Formula; Case; Method; Result
the reactant complex of the gas-phase protolysis PtCl2(CO)2 + N2H4 → Pt(NH2NH)Cl(CO)2 + HCl; singlet; ωB97X-D3(BJ); "length of the Pt–Cl bond that is cleaved in the reaction 2.30 Å; platinum-chlorine bond order from Mayer analysis for the bond that the reaction breaks 0.75; length of the H–N bond that is cleaved in the reaction 1.02 Å; hydrogen-nitrogen bond order from Mayer analysis for the bond that the reaction breaks 0.99; Pt-N internuclear distance for the bond formed in going from reactants to products 2.85 Å; Pt-N Mayer bond order (bond formed by the reaction) 0.06"
gas-phase protonolysis TS for PtCl2(CO)2 + CH3OH → Pt(CH3O)Cl(CO)2 + HCl; singlet path, step 1 of 2; ωB97X-D3(BJ); "length of the Pt–Cl bond that is cleaved in the reaction 2.72 Å; platinum-chlorine bond order from Mayer analysis for the bond that the reaction breaks 0.41; length of the H–O bond that is cleaved in the reaction 1.00 Å; hydrogen-oxygen bond order from Mayer analysis for the bond that the reaction breaks 0.84; Pt-O internuclear distance for the bond formed in going from reactants to products 2.29 Å; Pt-O Mayer bond order (bond formed by the reaction) 0.28"
vapor-phase conversion of PtCl2(CO)2 and AlI3 into PtClI(CO)2 and AlClI2 by exchange of ligands; -; ωB97X-D3(BJ); "distance between the Pt and Cl atoms of the reacting bond in the first reactant 2.28 Å; Pt-Cl Mayer BO (reacting bond, reactant 1) 0.81; atomic charge of Pt in the first reactant from Hirshfeld population analysis 0.33 e; internuclear distance of the reacting Al–I bond in the second reactant 2.43 Å; Mayer bond index for the Al-I bond that reacts in the second reactant 1.29; q(Al) (Hirshfeld, second reactant) 0.35 e"